Calculations on the gas-phase dissociation IrFCl3⁻ → IrFCl2 + Cl⁻ with ωB97M-V//ωB97X-D3(BJ) (remark: not checked against measurements) yield a dissociation energy at 0 K of 3.37 eV.

Calculations on the gas-phase dissociation ZrH3(SH)⁻ → ZrH2(SH)⁻ (rearranged) + H with ωB97M-V//ωB97X-D3(BJ) (remark: not checked against measurements) yield a dissociation energy at 0 K of 1.14 eV.

With ωB97M-V//ωB97X-D3(BJ), we obtain for the gas-phase dissociation InMe3(NHMe2)⁺ → InMe3 + HNMe2⁺ (remark: not checked against measurements) a dissociation energy at 0 K of 1.59 eV.

Calculations on the gas-phase dissociation SiMe2(NiPr2)⁺ → SiMe2 + NiPr2⁺ (rearranged) with ωB97M-V//ωB97X-D3(BJ) (remark: not checked against measurements) yield a dissociation energy at 0 K of 2.67 eV.

Calculations on the gas-phase dissociation NbF5(OH2)⁻ → NbF4(OH2) + F⁻ with ωB97M-V//ωB97X-D3(BJ) (remark: not checked against measurements) yield a dissociation energy at 0 K of 3.64 eV.

Calculations on the gas-phase dissociation Ta(NtBu)(NMe2)⁻ → Ta(NMe2) + NtBu⁻ with ωB97M-V//ωB97X-D3(BJ) (remark: not checked against measurements) yield a dissociation energy at 0 K of 6.16 eV.

Calculations on the gas-phase dissociation HfCp2H⁺ → HfCp2⁺ + H with ωB97M-V//ωB97X-D3(BJ) (remark: not checked against measurements) yield a dissociation energy at 0 K of 3.03 eV.

With ωB97M-V//ωB97X-D3(BJ), we obtain for the gas-phase dissociation Ta(OMe)3⁺ → Ta(OMe)2 + OCH3⁺ (rearranged) (remark: not checked against measurements; a ground state's spin is unsure) a dissociation energy at 0 K of 6.07 eV.